gaseous SnMe3(NMe2)⁻, doublet, anion of: (dimethylamido)trimethyltin by ωB97X-D3(BJ) (remark: the ion is at best metastable) -> shortest distance from the central tin atom to a ligand carbon atom 2.186 angstrom, maximum centre-to-ligand Sn–C distance 2.284 angstrom, distance between the tin and nitrogen atoms 2.237 angstrom, smallest angle subtended at tin by two bonded carbon atoms 95 deg, maximum C–Sn–C valence angle 102 deg, minimum C-Sn-N angle 92 deg
gaseous Sn(allyl)Cl3⁺, doublet, rearranged, cation of: (allyl)trichlorotin by ωB97X-D3(BJ) -> smallest Sn–C separation 2.308 angstrom, smallest Sn–Cl separation 2.251 angstrom
gaseous SnMe3(tBu) by PBE0-D3(BJ) -> shortest Sn-C bond in the coordination sphere of the central atom 2.152 angstrom, longest Sn–C coordination distance at the Sn center 2.182 angstrom, IAO atomic charge at the Sn centre 1.14 e, QTAIM atomic charge q(Sn) at the central atom 1.58 e
gaseous SnMe2(tBu)⁺, singlet, cation of: (tert-butyl)dimethyltin by ωB97X-D3(BJ) -> shortest distance from the central tin atom to a ligand carbon atom 2.103 angstrom, maximum centre-to-ligand Sn–C distance 2.135 angstrom, smallest angle subtended at tin by two bonded carbon atoms 117 deg, maximum C–Sn–C valence angle 122 deg